Computed values

Q: What does r²SCAN give for Zr substituting for Hf at the (-111) twin boundary in monoclinic HfO2 (Hf-site substitutional, d = 2.0 Å from the boundary plane, q = 0, 1 solute per 1.32 nm² of boundary area) (remark: not checked against measurements)?
A: The E_seg vs. substitutional solute in bulk HfO2 (E_seg < 0: segregation favored) is -0.07 eV.